Computed values

Crystal & Symmetry & System & Method & Result \\
\hline
In3Ga2Al3As8 & Cm & neutral As-on-Al antisite (site 2 of 3), 48-atom cell & r2SCAN+D3(BJ)-ATM & calculated largest E$_{g}$ near the Fermi energy 0.710 eV; calculated energy gap between occupied and unoccupied states 0.710 eV \\
ZrNiGe & Pnma & (100) surface, 6.5 Å film & DFT (r2SCAN) & density of states N(E) averaged over approximately E$_{F}$ ± 0.2 eV 0.585 states/eV per atom \\